compound & space group & system & functional & remark & magnetic moment [μB per atom] & measured \\
\hline
Gd2In & P63/mmc & - & HSE06 & - & 5.08 & - \\
L21 NbCo2Al & - & - & TM & - & 0.50 & saturation moment per atom 0.338 μB (L2_1) \\
CoNiAg & I4mm, no. 107 & - & BEEF-vdW & - & 0.78 & - \\
SnVS4 & P2/m, no. 10 & - & HSE06+D3(BJ) & doubtful: the cell isn't fully relaxed & 0.17 & - \\
EuScZn4 & Pmmm, no. 47 & - & r²SCAN & - & 1.18 & - \\
Sr2LaRuO6 & R-3 & - & rSCAN & not the ground state & 0.30 & - \\
PdV & Pm-3m, no. 221 & - & vdW-DF2 & - & 1.14 & - \\
TaIrCoAl & R3m, no. 160 & -3% equibiaxial strain in (110) & r2SCAN+rVV10 & - & 0.00 & - \\
Zr2VMo & Fm-3m, no. 225 & - & BEEF-vdW & not the ground state & 0.75 & - \\
Y2Mn3RuSi4 & C222, no. 21 & - & PBEsol & doubtful: it relaxed to a cell whose proportions differ from the given one's by over 8% & 0.57 & - \\
CuSiO3 & Pmma & +3% uniaxial strain along [010] & rMS-RPBEl & not the ground state & 0.20 & - \\
FeRh2In & R-3m, no. 166 & - & r²SCAN & not the ground state & 0.00 & - \\
D019 WCo3 & - & -1% equibiaxial strain in (0001) & HSE06 & - & 0.64 & - \\
TiPtCu2 & P4/mmm & on the lattice of HfPtCu2 & PBEsol & - & 0.19 & - \\
SrRuNiO6 & P312, no. 149 & - & r²SCAN & - & 0.22 & - \\
Mn2Rh2BiSb & P-4m2 & - & r²SCAN & - & 1.26 & - \\
MnAu2Ga & Fm-3m, no. 225 & - & r2SCAN+rVV10 & - & 1.03 & - \\
RbNiAsF6 & P3 & - & PBEsol0 & - & 0.22 & - \\
FrMnCl3 & P63/mmc & - & MGGAC & not the ground state & 1.00 & - \\
Sc5FeSe6 & P-31m, no. 162 & at the lattice parameters of Sc5FeTe6 & PBEsol+SOC & - & 0.24 & - \\
La2Mn2O3S2 & I4/mmm, no. 139 & - & optB86b-vdW & - & 0.00 & - \\
MnRh & Pm-3m, no. 221 & - & MS-PBEl & not the ground state & 0.00 & - \\
BaMn2Bi2 & I4/mmm, no. 139 & at 2 GPa & HISS & - & 0.00 & - \\
iron mononitride & I4/mmm, no. 139 & - & HSE03 & - & 0.00 & - \\